We ran HSE06 ΔSCF on r2SCAN+rVV10 geometries on a C atom (in a molecule with no bond to the surface; bonded to 3 H and N; one of 4 alike) of intact adsorbed Zr(NEtMe)4 on amorphous SiO<sub>2</sub> surface at a coverage of 4.1 Si-CH<sub>3</sub> groups per nm² (surface concentration Γ = 0.69 nm⁻²) (remark: its lab check passed, but had no case like this; one small patch, and a learned potential made the glass) and found that its C 1s binding energy (referenced to the vacuum level of the adsorbate-free surface, calibrated to one measured line) is 290.09 eV.